Computed values

- [MoO2(C2HO4)2(H2O)2] in water, octahedral, singlet, ligand bound by 2 carboxyl O, protonated at carboxyl O ×2; ligand, in any protonation state: oxalate: B3LYP-D4/C-PCM with 12 explicit outer waters (remark: a species often fell apart among outer waters) mean bond length from Mo to the ligand's carboxyl O 1.996 Å, mean bond length from Mo to oxo 1.695 Å, mean bond length from Mo to water 2.262 Å, number of hydrogen bonds donated to the outer waters 5, number of hydrogen bonds accepted from the outer waters 5
- aqueous species MoO3(C2H3O2)(OH)²⁻, trigonal bipyramidal, singlet, ligand bound by 1 carboxyl O; ligand, in any protonation state: acetate: B3LYP-D4/C-PCM with 12 explicit outer waters (remark: a species often fell apart among outer waters) mean bond length from Mo to the ligand's carboxyl O 2.683 Å, mean bond length from Mo to oxo 1.744 Å, mean bond length from Mo to hydroxide 1.916 Å, number of hydrogen bonds donated to the outer waters 0.00, number of hydrogen bonds accepted from the outer waters 9
- aqueous species MoO3(C3H2O4)(H2O)²⁻, octahedral, singlet, ligand bound by 2 carboxyl O; ligand, in any protonation state: malonate: B3LYP-D4/C-PCM with 12 explicit outer waters mean bond length from Mo to the ligand's carboxyl O 2.197 Å, mean bond length from Mo to oxo 1.747 Å, mean bond length from Mo to water 2.279 Å, number of hydrogen bonds donated to the outer waters 2, number of hydrogen bonds accepted from the outer waters 9